{"compound": "CrB-type zirconium monosilicide", "system": "uniaxial strain ∥ [100]: +1.5%", "method": "DFT-LDA", "density of states within about 0.2 eV of the Fermi energy [states/eV per atom]": 0.263, "mean Fermi speed [10⁵ m/s]": 4.880, "energy difference ΔE with respect to the unstrained lattice [meV atom⁻¹]": 1.968, "axial stress under uniaxial loading (tensile positive) [GPa]": 2.579}